H abstraction from CH$_{3}$OH* forming CH$_{3}$O* and H* on Rh(111) functionalized with 1.9 acac per nm², 1.57 nm² cell, acac: acetylacetonate / harmonic transition-state theory on optB88-vdW//rev-vdW-DF2 (remark: the same calculation in rev-vdW-DF2 missed its lab check on clean surfaces' barriers; the barrier may be too high, as the path starts above the reactants' lowest state) / log10 of the forward rate constant in s⁻¹ (200 °C): 3.5 / log10 of the forward rate constant in s⁻¹ (300 °C): 5.2 / log10 of the forward rate constant in s⁻¹ (400 °C): 6.5 / log10 of the backward rate constant in s⁻¹ (300 °C, per site at unit coverages): 5.7